Hf3Ti2S4Se6 [Cm], sheet, 1 layer by DFT (r2SCAN) (remark: doubtful: it includes the strain energy of another functional's geometry) -> formation energy -1.52 eV atom⁻¹